First-principles data

Calculations on CuPdMg (I4/mmm, no. 139) with r²SCAN yield a D_calc of 7.00 g/cm^3, a formation energy with respect to competing phases of 175 meV/atom, a cohesive energy per atom of 3.54 eV per atom and a density of states at the Fermi level of 0.34 per eV per atom.
Calculations on Co3La2 (Cmce, no. 64) with r²SCAN yield a D_calc of 7.56 g/cm^3, a formation energy with respect to competing phases of 37 meV/atom, a cohesive energy per atom of 4.43 eV per atom and a density of states at the Fermi level of 0.69 per eV per atom.
With r2SCAN+rVV10, we obtain for TiO(NO3)2 (C2/c) a D_calc of 2.35 g/cm^3, a formation energy with respect to competing phases of 40 meV/atom and a cohesive energy per atom of 4.60 eV per atom.
Calculations on Al3Er2N5 (Pmn21, no. 31) with r²SCAN yield a D_calc of 6.93 g/cm^3 and a formation energy with respect to competing phases of 179 meV/atom.
With r2SCAN+rVV10, we obtain for perovskite barium zirconium sulfide a D_calc of 4.34 g/cm^3, a formation energy with respect to competing phases of -32 meV/atom and a cohesive energy per atom of 5.65 eV per atom.
Calculations on TiRu2O6 (Cmmm) with r²SCAN yield a D_calc of 6.07 g/cm^3, a formation energy with respect to competing phases of 31 meV/atom, a cohesive energy per atom of 5.69 eV per atom and a density of states at the Fermi level of 0.30 per eV per atom.
With r2SCAN+D4, we obtain for As2Te3 (P21/c) a D_calc of 5.64 g/cm^3 and a formation energy with respect to competing phases of 20 meV/atom. In experiments on it, the density is 6.1 g/cm³.
Calculations on TiFeLaSrBN3 (P4/nmm, no. 129) with GGA-PBEsol yield a D_calc of 5.91 g/cm^3, a formation energy with respect to competing phases of 79 meV/atom and a density of states at the Fermi level of 0.22 per eV per atom.
With r²SCAN, we obtain for Ru2YO6 (P-31m, no. 162) a D_calc of 5.78 g/cm^3 and a cohesive energy per atom of 5.64 eV per atom.
Calculations on RuZn3O5 (Pmma, no. 51) with r2SCAN+U yield a D_calc of 6.18 g/cm^3 and a formation energy with respect to competing phases of 36 meV/atom.
Calculations on CdAl3Sb5 (P1) with r2SCAN+rVV10 yield a D_calc of 5.49 g/cm^3, a formation energy with respect to competing phases of 162 meV/atom, a cohesive energy per atom of 2.96 eV per atom and a density of states at the Fermi level of 0.11 per eV per atom.
Calculations on Mg4Si (I4/mmm, no. 139) with r²SCAN yield a D_calc of 1.85 g/cm^3, a formation energy with respect to competing phases of 284 meV/atom, a cohesive energy per atom of 2.14 eV per atom and a density of states at the Fermi level of 0.43 per eV per atom.
Calculations on W2BaO7 (P21/c, no. 14) with r²SCAN yield a D_calc of 7.16 g/cm^3, a formation energy with respect to competing phases of 31 meV/atom and a cohesive energy per atom of 6.41 eV per atom.
Calculations on MoO7SeN (I4cm, no. 108) with r2SCAN+rVV10 yield a D_calc of 3.40 g/cm^3, a formation energy with respect to competing phases of 210 meV/atom, a cohesive energy per atom of 4.27 eV per atom and a density of states at the Fermi level of 0.27 per eV per atom.
With r2SCAN+U, we obtain for ZnNi2ZrO5 (Cmcm) a D_calc of 6.06 g/cm^3 and a formation energy with respect to competing phases of 267 meV/atom.
Calculations on Pb2Pd3As (Cmc21, no. 36) with r²SCAN yield a D_calc of 11.11 g/cm^3, a formation energy with respect to competing phases of -40 meV/atom, a cohesive energy per atom of 3.82 eV per atom and a density of states at the Fermi level of 0.30 per eV per atom.